Computed values

LAK run on beta-Na3SbS4 (001) surface, d_slab = 17.8 Å finished: conduction band minimum below the vacuum level = 3.9 eV
PBEsol+D3(BJ) run on InCu3O2 (R-3m), (0001) surface, 6.5 Å film finished: E_vac − E_VBM = 4.8 eV
PET-MAD-S 1.6 (machine-learned potential) run on RuIr (R-3m) finished: formation enthalpy = 0.0 eV/atom
DFT-PBEsol run on LuYPCl (R3m) finished: a = 3.917 Å, lattice constant c = 19.12 Å, mass per unit volume = 6.478 g/cm3, mean distance to the closest neighbouring atom = 2.693 Å, smallest interatomic separation = 2.612 Å